Calculated properties

DFT (PBEsol) predicts that Ga2MgSe4 (No. 111) has a modulus of rigidity (Hill average) of 19.61 GPa, an E_Hill of 50.66 GPa, a C11 of 62.74 GPa, a C12 of 45.17 GPa and a C13 of 26.82 GPa. DFT (PBEsol) gives VN (I41md) a modulus of rigidity (Hill average) of 295.8 GPa, an E_Hill of 698.4 GPa, a C11 of 832.6 GPa, a C12 of 151.9 GPa, a C13 of 153.8 GPa and a C33 of 703.3 GPa. Experiment gives VN (NaCl type, Fm-3m) a shear modulus of 142 GPa. Experiment gives VN (cubic, Fm-3m) a Young's modulus of 380 GPa (298 K). SevenNet-0 (machine-learned potential) gives NaTbO2 (Imma) a modulus of rigidity (Hill average) of 61.92 GPa, an E_Hill of 154.6 GPa, a highest zone-center phonon frequency of the computed cell of 511.8 cm^-1, an energy relative to the R-3m ordering of 81.61 meV atom⁻¹, a ν_VRH of 0.249 and a polycrystalline P-wave velocity of 5.356 km s⁻¹. PET-OMat-S (machine-learned potential) gives Zn7W (No. 139) a modulus of rigidity (Hill average) of 57.16 GPa, an E_Hill of 146.9 GPa, a C11 of 185.9 GPa, a C12 of 67.28 GPa, a C13 of 88.71 GPa and a C33 of 161.3 GPa. MACE-MPA-0 (machine-learned potential) gives In2Cu2AuNi3 (No. 38) a modulus of rigidity (Hill average) of 35.69 GPa, an E_Hill of 97.21 GPa, a ν_VRH of 0.362, a polycrystalline P-wave velocity of 3.983 km s⁻¹, an aggregate shear-wave velocity V_S of 1.853 km s⁻¹ and a θ_D from elastic constants of 254.4 K. PET-OMat-S (machine-learned potential) predicts that Cu4CoSr (No. 187) has a modulus of rigidity (Hill average) of 41.89 GPa, an E_Hill of 109.2 GPa, a C11 of 129.0 GPa, a C12 of 63.48 GPa, a C13 of 69.98 GPa and a C33 of 179.3 GPa. GAM predicts that GeSnTe2 (No. 123) has a modulus of rigidity (Hill average) of 25.16 GPa, an E_Hill of 59.64 GPa, a C11 of 62.96 GPa, a C12 of 25.20 GPa, a C13 of 6.08 GPa and a C33 of 83.64 GPa. PET-OMat-S (machine-learned potential) gives In3MgFe (No. 221) (remark: not the ground state) a modulus of rigidity (Hill average) of 12.96 GPa, an E_Hill of 35.41 GPa, a C11 of 127.3 GPa, a C12 of 2.60 GPa, a C44 of 0.43 GPa and a ν_VRH of 0.366. PET-MAD-S 1.6 (machine-learned potential) predicts that AuZnPd2Pt4Mg8 (No. 10) has a modulus of rigidity (Hill average) of 24.54 GPa, an E_Hill of 67.80 GPa, a ν_VRH of 0.382, a polycrystalline P-wave velocity of 3.686 km s⁻¹, an aggregate shear-wave velocity V_S of 1.613 km s⁻¹ and a θ_D from elastic constants of 215.4 K. r²SCAN+D3(BJ) predicts that Xe (No. 194) has a modulus of rigidity (Hill average) of 1.86 GPa, an E_Hill of 4.62 GPa, an E − E_fcc of -0.01 meV atom⁻¹ and a ν_VRH of 0.241. PET-MAD-S 1.6 (machine-learned potential) predicts that CaPbTe2 (P4/mmm) (on the lattice of CaSnTe2) has a modulus of rigidity (Hill average) of 25.17 GPa, an E_Hill of 64.29 GPa, a C11 of 81.85 GPa, a C12 of 50.62 GPa, a C13 of 12.51 GPa and a C33 of 117.4 GPa. MACE-MPA-0 (machine-learned potential) gives Bi2AlLa (No. 191) a modulus of rigidity (Hill average) of 22.86 GPa, an E_Hill of 59.17 GPa, a C11 of 75.01 GPa, a C12 of 31.68 GPa, a C13 of 34.18 GPa and a C33 of 81.65 GPa. PET-OMat-S (machine-learned potential) predicts that Na3NbSe2Te2 (Fmm2) has a modulus of rigidity (Hill average) of 6.29 GPa, an E_Hill of 16.76 GPa, a ν_VRH of 0.331, a polycrystalline P-wave velocity of 2.504 km s⁻¹, an aggregate shear-wave velocity V_S of 1.258 km s⁻¹ and a θ_D from elastic constants of 135.2 K. EAM (force field) predicts that Cu3Al (Pm-3m) (on the lattice of Ni3Al) has a modulus of rigidity (Hill average) of 33.13 GPa, an E_Hill of 86.19 GPa, a C11 of 90.50 GPa, a C12 of 62.94 GPa, a C44 of 58.75 GPa and a ν_VRH of 0.301. Experiment gives unstrained Cu3Al (bcc, Im-3m) a Young's modulus of 81.4 GPa (polycrystal, 873 K). SevenNet-0 (machine-learned potential) predicts that La5As4Bi (I4/mmm) has a modulus of rigidity (Hill average) of 25.35 GPa, an E_Hill of 66.54 GPa, a C11 of 87.51 GPa, a C12 of 58.59 GPa, a C13 of 28.00 GPa and a C33 of 128.7 GPa. PET-OMat-S (machine-learned potential) gives SnPdTi6 (No. 143) a modulus of rigidity (Hill average) of 54.37 GPa, an E_Hill of 141.8 GPa, a highest zone-center phonon frequency of the computed cell of 311.7 cm^-1, an energy relative to the Pm-3 ordering of -7.442 meV atom⁻¹, a ν_VRH of 0.304 and a polycrystalline P-wave velocity of 5.571 km s⁻¹. PET-OMat-S (machine-learned potential) gives AlCoRuMo (No. 47) a modulus of rigidity (Hill average) of 80.73 GPa, an E_Hill of 214.8 GPa, a ν_VRH of 0.330, a polycrystalline P-wave velocity of 6.084 km s⁻¹, an aggregate shear-wave velocity V_S of 3.062 km s⁻¹ and a θ_D from elastic constants of 427.8 K. MACE-MPA-0 (machine-learned potential) gives Au2Pd9W (No. 139) a modulus of rigidity (Hill average) of 60.96 GPa, an E_Hill of 163.1 GPa, a C11 of 256.4 GPa, a C12 of 94.08 GPa, a C13 of 147.8 GPa and a C33 of 217.2 GPa. EAM (force field) gives AuPd4 (I4/mmm) a modulus of rigidity (Hill average) of 42.94 GPa, an E_Hill of 119.6 GPa, a C11 of 255.7 GPa, a C12 of 131.3 GPa, a C13 of 169.7 GPa and a C33 of 217.6 GPa. PET-OMat-S (machine-learned potential) gives Pt9CoW2 (No. 123) a modulus of rigidity (Hill average) of 87.92 GPa, an E_Hill of 234.8 GPa, a C11 of 326.9 GPa, a C12 of 191.9 GPa, a C13 of 196.8 GPa and a C33 of 317.0 GPa. MACE-MPA-0 (machine-learned potential) gives ZnNi5Fe2 (No. 139) a modulus of rigidity (Hill average) of 73.88 GPa, an E_Hill of 193.5 GPa, a C11 of 207.5 GPa, a C12 of 137.2 GPa, a C13 of 146.7 GPa and a C33 of 265.2 GPa. MACE-MPA-0+D3(BJ) (machine-learned potential) gives C3H5ClN2S (No. 14) (remark: doubtful: it relaxed to a cell whose proportions differ from the given one's by over 8%) a modulus of rigidity (Hill average) of 5.45 GPa, an E_Hill of 14.55 GPa and a ν_VRH of 0.336. MACE-MPA-0 (machine-learned potential) predicts that V2Zr2CN3 (No. 65) has a modulus of rigidity (Hill average) of 123.5 GPa, an E_Hill of 318.9 GPa, a ν_VRH of 0.291, a polycrystalline P-wave velocity of 8.031 km s⁻¹, an aggregate shear-wave velocity V_S of 4.357 km s⁻¹ and a θ_D from elastic constants of 654.8 K. PET-OMAD-S (machine-learned potential) gives Zr2Pd2InBi (I-42d) a modulus of rigidity (Hill average) of 48.56 GPa, an E_Hill of 127.2 GPa, a C11 of 171.3 GPa, a C12 of 84.23 GPa, a C13 of 81.20 GPa and a C33 of 170.5 GPa. PET-OMat-S (machine-learned potential) predicts that Fe6ZnSi (P-6m2) has a modulus of rigidity (Hill average) of 52.07 GPa, an E_Hill of 139.7 GPa, a C11 of 224.6 GPa, a C12 of 143.3 GPa, a C13 of 76.43 GPa and a C33 of 281.8 GPa. PET-OMat-S (machine-learned potential) predicts that HfTi2Fe3Rh3Ga3 (Imm2) has a modulus of rigidity (Hill average) of 98.44 GPa, an E_Hill of 251.6 GPa, a ν_VRH of 0.278, a polycrystalline P-wave velocity of 5.764 km s⁻¹, an aggregate shear-wave velocity V_S of 3.195 km s⁻¹ and a θ_D from elastic constants of 442.1 K. PET-OMat-S+D3(BJ) (machine-learned potential) gives Be2Si2P3As (No. 6) (P1 site ordering, fraction of unlike pairs = 50%) a modulus of rigidity (Hill average) of 61.50 GPa, an E_Hill of 150.5 GPa, a highest zone-center phonon frequency of the computed cell of 633.1 cm^-1, an energy relative to the C2 ordering of 74.53 meV atom⁻¹, a ν_VRH of 0.223 and a polycrystalline P-wave velocity of 7.588 km s⁻¹. GFN1-xTB (tight binding) predicts that B4P3As (Amm2) (on the lattice of B4P3Sb) has a modulus of rigidity (Hill average) of 119.8 GPa, an E_Hill of 268.2 GPa, a ν_VRH of 0.120, a polycrystalline P-wave velocity of 9.105 km s⁻¹ and an aggregate shear-wave velocity V_S of 5.985 km s⁻¹. SevenNet-l3i5 (machine-learned potential) gives AgAu4 (No. 87) a modulus of rigidity (Hill average) of 14.26 GPa, an E_Hill of 41.23 GPa, a C11 of 143.2 GPa, a C12 of 117.0 GPa, a C13 of 116.9 GPa and a C33 of 140.7 GPa. SevenNet-0 (machine-learned potential) predicts that Co3FeTi4 (No. 123) has a modulus of rigidity (Hill average) of 39.31 GPa, an E_Hill of 109.9 GPa, a C11 of 218.4 GPa, a C12 of 158.6 GPa, a C13 of 160.2 GPa and a C33 of 222.7 GPa. MACE-MPA-0 (machine-learned potential) predicts that Fe2Co3Ga (P-3m1) has a modulus of rigidity (Hill average) of 100.7 GPa, an E_Hill of 259.9 GPa, a C11 of 375.3 GPa, a C12 of 142.6 GPa, a C13 of 107.4 GPa and a C33 of 392.4 GPa. SevenNet-0 (machine-learned potential) gives MoSn2 (Fddd) a modulus of rigidity (Hill average) of 27.59 GPa, an E_Hill of 76.24 GPa, a ν_VRH of 0.382, a polycrystalline P-wave velocity of 4.097 km s⁻¹, an aggregate shear-wave velocity V_S of 1.791 km s⁻¹ and a θ_D from elastic constants of 216.7 K.